Compound & Space group & Theory & Remark & Result & observed \\
\hline
NaVO3 & C2/c & r2SCAN+rVV10 & - & theoretical band gap Eg 2.67 eV & - \\
CH₅PO & C2/m & HSE06+D3 & - & magnetic moment per atom 0.00 μB/atom & - \\
LiSiBO₄ & P3₁21 & r2SCAN meta-GGA & - & E_form -2.72 eV per atom & - \\
GdTaOs2 & Fm-3m & r2SCAN meta-GGA & - & shear modulus μ 83.5 GPa; modulus of elasticity in tension 221 GPa & - \\
Na₂ZrSiO₅ & P4/nmm & r2SCAN meta-GGA & - & ρ_calc 3.59 g/cm3; cohesive energy 5.90 eV per atom & Na2ZrSiO5 (orthorhombic): density = 3.605 g/cm³ \\
Pr₅Ru₃Al₂ & I2₁3 & r2SCAN meta-GGA & 4f moments left out & magnetic moment per atom 0.00 μB/atom & - \\
Li3CrH2O2 & Cmmm & r2SCAN meta-GGA & - & magnetic moment per atom 0.00 μB/atom & - \\
NaLu₃CO₃ & Pm3̄m & r2SCAN meta-GGA & - & magnetic moment per atom 0.00 μB/atom & - \\
technetium tetrafluoride (TcF₄) & I4̄2m & HSE06 hybrid DFT & - & theoretical direct gap Eg^dir 4.03 eV & - \\
Mn₃GeC & I4/mcm & r2SCAN meta-GGA & - & E_form -0.12 eV per atom & - \\
TiGaGe & Cmcm & r2SCAN meta-GGA & - & ρ_calc 6.66 g/cm3; decomposition energy ΔEd (compound minus competing phases) 17 meV/atom; cohesive energy 4.26 eV per atom; electronic density of states at the Fermi level N(EF) 0.50 per eV per atom & - \\
Sc₆ZnGaO₂ & Fm3̄m & r2SCAN meta-GGA & - & volume 16.3 Å3/atom & - \\
ScFe4As2 & P42/mnm & r2SCAN meta-GGA & - & magnetic moment per atom 1.49 μB/atom & - \\
LiBeNbO₃ & P3m1 & r2SCAN meta-GGA & - & theoretical direct gap Eg^dir 2.30 eV & - \\
Ce₂Sc₂Si₂N & I4/mmm & DFT (PBE) & - & E_form -1.02 eV per atom & - \\
MgCrO₂ & C2/m & r2SCAN+U & - & theoretical direct gap Eg^dir 2.76 eV & - \\